DFT results

At the HSE06@PBE level, the (112̄0) facet of MgZnSSe (P3m1, no. 156) (film thickness 4.0 Å) shows an electron affinity of 3.04 eV.
According to DFT-PBE, Li₄TiO₄ (lithium orthotitanate) (Cmcm, no. 63) has a lattice constant a of 7.965 Å, a lattice constant b of 7.448 Å and a lattice constant c of 6.172 Å.
According to DFT-PBEsol, the (112̄0) facet of Ba₂HF₃ (R3m, no. 160) (film thickness 8.7 Å) has a computed band gap of 3.34 eV.
At the MACE-MPA-0 (machine-learned potential) level, a neutral tellurium monovacancy (site 2 of 2) in Cd₃Se₂Te (P3m1, no. 156) (36-atom simulation cell, with respect to the elemental phases) shows a formation energy of 2.41 eV.
According to DFT-r2SCAN, the (100) surface of Cs2PdI6 (I4/mmm) (18.5 Å film) has a mean distance to the nearest neighbour of 2.980 Å, a distance between the film's outermost nuclei of 17.37 Å and a shortest distance between two atoms of 2.649 Å.
At the DFT (LDA) level, the (001) facet of B27 titanium monosilicide (film thickness 9.9 Å) shows a density of states within about 0.2 eV of the Fermi level of 0.812 states/eV per atom.
According to GLLB-SC, SnGe₂Si₂₁ (Cmm2, no. 35) has a hole mass (harmonic mean over directions) of 0.268 m_e.
At the DFT-HSE06 level, the (101) facet of beta-copper(I) tetraiodomercurate(II) (film thickness 5.6 Å) shows an electron affinity of 3.90 eV.
At the HSE06@PBE level, the (100) facet of beta-NaFeO2-type magnesium silicon nitride (film thickness 5.3 Å) shows an electron affinity of 2.22 eV.
According to GFN1-xTB (tight binding), GaAl₂AsP₂ (Imm2, no. 44) has a shear modulus (Hill average) of 35.65 GPa, a Young's modulus (Hill average) of 90.90 GPa and an energy of mixing from GaAl2P3 and GaAl2As3 in the Imm2 structure of -25.14 meV/atom.
At the PBE+D3(BJ) level, a neutral Se interstitial in TaWSSe3 (P3m1) (24-atom cell) shows a density of states within about 0.4 eV of the Fermi level of 0.156 states/eV per atom.
According to PET-OMat-S (machine-learned potential), an atomically thin sheet of Al₄InGaTe₃Se₃ has an energy of mixing from In5GaTe3Se3 and Al5GaTe3Se3 as such sheets of -5.559 meV/atom.
According to DFT-HSE06, a neutral niobium monovacancy (next to 4 C and 2 O) in Nb₂OC (Imm2, no. 44) (36 atoms per supercell) (remark: doubtful) has a net spin moment of the cell of 0.250 μB and a largest spin moment on one atom of 0.053 μB.
At the DFT (LDA) level, a sheet of CdSnI3Br (Cm) (2 layers) (remark: doubtful) shows an electron affinity of 4.48 eV.
According to DFT (LDA), NiCuAl₂ (P4/mmm, no. 123) has a density of states within about 0.4 eV of the Fermi level of 0.241 states/eV per atom.
At the DFT-r2SCAN level, a neutral carbon monovacancy in Sn₂CGe (P4̄m2, no. 115) (32 atoms per supercell) shows a density of states within about 0.4 eV of the Fermi level of 0.237 states/eV per atom.